1. Mg at the Σ7 symmetric tilt grain boundary with [0001] tilt axis and (21-30) boundary plane in hcp Ru, substituted for Ru where the boundary is most open, one solute atom per 0.61 nm² of grain boundary: r2SCAN meta-GGA (remark: this method missed its lab check) E_seg relative to a substitutional site in bulk Ru (negative if bound) -1.65 eV